Calculated properties

Ge₂As₂O [Cmc2₁, #36] was studied in DFT (PBEsol), where its harmonic average of the effective mass of holes over crystal directions equals 0.382 m₀, its shear modulus (VRH average) equals 20.47 GPa, its Young's modulus E in the Hill approximation equals 49.51 GPa, its Poisson's ratio (Hill) equals 0.210 and its polycrystalline longitudinal sound velocity equals 3.363 km s⁻¹.
CdGa₄Bi₄O [R3m, #160] was studied in DFT (PBEsol) (remark: without LO-TO splitting), where its highest-frequency Γ mode without LO–TO splitting equals 571 1/cm.
Within PET-OMat-S (machine-learned potential), ordered Cd₀.₂Zn₀.₈S [R3m, #160] is found to have a stiffness matrix element C44 of 25.43 GPa, a Poisson's ratio (Hill) of 0.303, a polycrystalline longitudinal sound velocity of 5.001 km s⁻¹, a transverse sound velocity vt of the polycrystalline aggregate of 2.658 km s⁻¹ and a ΘD (elastic) of 318.9 K.
Within hybrid DFT (HSE06), ordered InTe₀.₅S₀.₅ [Pmn2₁, #31] ([001] axis strained uniaxially by -1%) is found to have a calculated minimum vertical band gap of 1.958 eV.